Computed values

Crystal & Space group & System & Functional & Calculated energy gap [eV] \\
\hline
TiAgZn$_{2}$ & Fm$\bar{3}$m & using the ZrAgZn$_{2}$ cell parameters & r²SCAN & 0.00 \\